Calculated properties

Crystal; Case; Theory; Remark; Result
freestanding (100)-oriented monoclinic ZrO2 (P21/c) thin film with a thickness of 6 cation layers; adsorbate density 2 HF/28 Å² on each face; HSE06 on r2SCAN+rVV10 geometries; "not checked against measurements; sensitive to the arrangement of H"; "magnitude of the vacuum-level offset between the two faces 0.00 eV; change in ionization potential relative to the bare film (from the bulk VBM, averaged over both surfaces) 0.23 eV"
a free-standing (-111) film of 5 cation layers cut from monoclinic (P21/c) Hf0.5Zr0.5O2; Hf and Zr in alternate planes, with 4 × (O replaced by NH) on each face per 44 Å² cell; r2SCAN on r2SCAN+rVV10 geometries; "not checked against measurements; sensitive to the arrangement of H"; magnitude of the vacuum-level offset between the two faces 0.43 eV